{"formula": "wurtzite ZnTe", "sg": "P63mc", "case": "(11-20) surface, 8.6 Å film", "xc": "GGA-PBEsol", "surface formation energy [J/m^2]": 0.29, "experimental value": "ZnTe (F-43m): surface energy = 0.56 J/m² ((110) face, fracture energy, fracture experiments)"}
{"formula": "tungsten monophosphide", "sg": "P-6m2, hexagonal", "case": "(11-20) slab, 4.8 Å film", "xc": "PW91", "remark": "doubtful: it includes the strain energy of another functional's geometry", "surface formation energy [J/m^2]": 2.11}